According to DFT (r2SCAN), C1 (CaF2-type) NiSi2 with Ni substituted on Si sites at the Σ11 (113)[1-10] symmetric tilt grain boundary (boundary-plane supercell of 0.72 nm² containing one antisite atom) (remark: not checked against measurements) has a minimum segregation energy over all sites, relative to a substitutional site in bulk NiSi2 (negative if bound) of 0.24 eV.